MnNi2 intermetallic (Immm)
functional: r2SCAN+rVV10
magnetization M: 0.00 μB per atom

Hf2MoMn3 intermetallic (P6_3/mmc), u: 6.6, double counting: fixed, kelvin: 600
functional: PBEsol+DMFT at 600 K with U = 6.6 eV and a fixed double counting
magnetic-ion contribution to the states at the poorer edge of the DMFT gap (0 if there is no gap or a wide band sets it): 0.00 %

CsClO4 (cesium perchlorate) (P4/nmm)
functional: r2SCAN meta-GGA
magnetization M: 0.00 μB per atom

nickel molybdenum oxide NiMoO3 (P2_1/m)
functional: r2SCAN+U
remark: the magnetic order is undecided
magnetization M: 0.40 μB per atom